First-principles data

When reacted O2 (inserted into a surface Si-Si bond) on Si0.5Ge0.5(100), with OH on each dimer's Si and H on its Ge, on alternate sides of the row (coverage 0.82 per nm²) is calculated with r2SCAN on r2SCAN+rVV10 geometries (remark: one random arrangement of the alloy; other products may be lower), the vacuum-level shift upon adsorption (vs. the adsorbate-free surface) is 0.09 eV. We ran r2SCAN with HSE06 band edges on interstitial F (F(i)) in monoclinic O2Zr (space group P21/c, no. 14) (remark: a lower state may be missing; the guest may have taken a host atom's site; a further charge may be stable) and found that its most positive stable charge state is 3 e. When an O atom (bonded to 2 In and 1 Zn; 2.93 Å from the defect) at interstitial H (charge +1; as a hydroxyl; nearest metals Zn at 2.4 Å, In at 2.6 Å, In at 2.7 Å, Ga at 2.9 Å and In at 3.4 Å) in reduced-density amorphous InGaZnO4 (ρ = 5.53 g cm⁻³) is calculated with HSE06 on r2SCAN geometries (remark: such values missed their lab check; a learned potential made the glass; includes a lasting rearrangement of the glass; the sign means little, as η is near 1), the ¹⁷O quadrupole coupling constant (C_Q) is 4.72 MHz. When a C atom (bonded to H and 2 C; one of 3 alike) of intact adsorbed benzaldehyde on bare (111)-oriented copper surface (surface concentration Γ = 1.14 nm⁻²) is calculated with r2SCAN+rVV10, the bonded C–H distance is 1.09 Å, the smallest bonded C–C distance is 1.41 Å, the C-C bond length (max) is 1.43 Å and the vertical position with respect to the top non-H surface atom prior to adsorption is 2.1 Å.